{"formula": "SiOCH model surface of methylated a-SiO2 (2.8 Si-CH3/nm², 1.4 OH/nm²)", "case": "reaction OH* + tBuCOOH → O2CtBu* + H2O (tBuCOOH = pivalic acid), 1.45 nm² cell", "xc": "optB88-vdW//r²SCAN+rVV10", "remark": "r2SCAN+rVV10 missed its lab check on barriers; one patch of a glass that a learned potential made; the slab may have a lower form", "reaction barrier from the adsorbed state [eV]": 1.08, "TS energy relative to separated reactants [eV]": 0.03}
{"formula": "strained Si(001)-2x1:H (−3.0% in-plane, negative for compression)", "case": "reaction H* + H* → H2(g) (recombinative desorption) at neighbouring atoms of two dimers in one row (Si-H and Si-H), 2.22 nm² cell", "xc": "HSE06-D3(BJ)//r²SCAN+rVV10", "remark": "r2SCAN+rVV10 missed its lab check on barriers", "reaction barrier [eV]": 2.31, "energy barrier of the reverse surface reaction, from adsorbed products [eV]": 0.02, "Ea,overall incl. desorption (largest energy increase from any state to a later one) [eV]": 2.37}